| crystal | symmetry | theory | result |
|---|---|---|---|
| grossular (Ca₃Al₂Si₃O₁₂) | - | r2SCAN0 | net magnetic moment 0.00 μB/atom |
| ZnIn2GeN4 | Pc | DFT-r2SCAN | bulk modulus 159 GPa |
| IrBi₃ | Pnma | DFT-r2SCAN | density 11.76 g/cm³; energy above competing phases 81 meV/atom; cohesive energy 3.46 eV/atom; states at Fermi level 0.36 per eV per atom |
| Sc₃MgAu₄ | R-3m | r2SCAN+rVV10, harmonic | lowest optical phonon at Γ (negative if imaginary) by r2SCAN 46 cm⁻¹; highest phonon at Γ without the LO shift by r2SCAN 244 cm⁻¹; lowest phonon among the waves that double the cell (negative if imaginary) by r2SCAN 30 cm⁻¹; most imaginary phonon (negative, or 0 if there is none) by r2SCAN 0 cm⁻¹; top of the phonon spectrum by r2SCAN 267 cm⁻¹; mean phonon frequency by r2SCAN 131 cm⁻¹ |